{"compound": "rhombohedral Cr1 Te8 Ti3", "space_group": "R-3m", "system": "V_Te× defect (next to 1 Cr and 2 Ti), supercell size: 24 atoms", "method": "HSE06 hybrid DFT", "net spin magnetisation per cell [μB]": 6.48, "maximum spin magnetic moment on a single atom [μB]": 3.689}
{"compound": "monoclinic aluminium niobate", "system": "Hf_Nb defect, sublattice concentration 1/6", "method": "PET-OMat-S (machine-learned potential)", "energy of substitution [eV]": -0.91}
{"compound": "Ni6 Sc2 Si1", "system": "(0001)-oriented film, approximately 11 Å thick, indexed in the ordered unit cell, with Pt on the outermost Ni sites", "method": "HSE06 hybrid DFT", "DOS within ~0.2 eV of EF [states/eV per atom]": 0.349}
{"compound": "perovskite yttrium orthoscandate", "system": "Hf_Y defect, sublattice concentration 1/8", "method": "r2SCAN meta-GGA", "net spin magnetisation per cell [μB]": 1, "maximum spin magnetic moment on a single atom [μB]": 0.200}
{"compound": "tetragonal Co1 Cu2 Sc3", "space_group": "P4/mmm", "method": "DFT-LDA", "remark": "doubtful: it includes the strain energy of another functional's geometry", "formation enthalpy [eV atom⁻¹]": -0.30}
{"compound": "rhombohedral Au1 Bi6 Pd3 Sb2", "space_group": "R-3", "system": "(0001) surface plane, 4.0-Å-thick slab", "method": "r2SCAN meta-GGA", "remark": "doubtful: the cells may differ in a second way, such as a distortion that only some of them made, so their differences needn't come from the stated change", "surface energy γ [J/m²]": 0.33}
{"compound": "La2BiO2", "space_group": "I4/mmm", "system": "Li substituting for Bi, 1 in 5", "method": "r2SCAN meta-GGA", "energy of substitution [eV]": 1.24}
{"compound": "PdAg8", "space_group": "I4/mmm", "system": "(110) surface, 12.1 Å film", "method": "DFT (PBEsol)", "E_vac − EF [eV]": 4.45}
{"compound": "monoclinic Be1 Cd4 Te5", "space_group": "Cm", "method": "HSE06 hybrid DFT", "calculated width of the largest electronic gap close to EF [eV]": 1.789, "calculated E_LUMO − E_HOMO [eV]": 1.789}
{"compound": "Ge1 Ni1 Y2", "system": "(010)-oriented film, approximately 8 Å thick, indexed in the ordered unit cell, with Fe on the outermost Ni sites", "method": "r2SCAN meta-GGA", "E_vac − EF [eV]": 3.42}
{"compound": "orthorhombic Nb2 Ru6 V1 Zn3", "space_group": "Immm", "method": "r2SCAN-L", "DOS within ~0.4 eV of EF [states/eV per atom]": 0.812}
{"compound": "rhombohedral Ni1 Pd5", "space_group": "R32", "method": "DFT (PBEsol)", "net magnetic moment μ [μB/atom]": 0.43}
{"compound": "tetragonal Ca2 N1 Sb1 Zn1", "space_group": "P4/mmm", "system": "V_Ca× defect, 30-atom supercell, referenced to the pure elements", "method": "r2SCAN meta-GGA", "defect formation energy [eV]": 3.37}
{"compound": "tetragonal Au2 Ga1 La1 Si1", "space_group": "P4/nmm", "system": "(100) surface plane, 4.3-Å-thick slab", "method": "HISS", "DOS within ~0.2 eV of EF [states/eV per atom]": 0.611}
{"compound": "tetragonal La1 P1 Rh1", "space_group": "I4₁md", "method": "HSE06 hybrid DFT", "DOS within ~0.4 eV of EF [states/eV per atom]": 0.423}
{"compound": "tetragonal ordered In₀.₈Ga₀.₂As", "space_group": "I-4", "system": "(100) surface plane, 19.0-Å-thick slab", "method": "MS0", "ionization potential [eV]": 4.68}